Calculations on Al2InB3SbAs5 (Cm) with AM05 (remark: doubtful: it includes the strain energy of another functional's geometry) yield a mixing energy relative to Al2InB3Sb6 and Al2InB3As6 in the Cm structure of -36.58 meV atom⁻¹.